Computed values

With r²SCAN ΔSCF, we obtain for Bi on Hf's site in monoclinic HfO2 [P21/c] (charge -1, atom: Bi with 7 O at 2.17 to 2.49 Å, part of the defect) (remark: such values missed their lab check, which had only other elements; the frozen core may make Bi's shifts too large) an initial-state component of the Bi 4f XPS chemical shift, referenced to bismuth substituting for hafnium in the +1 charge state of -1.80 eV.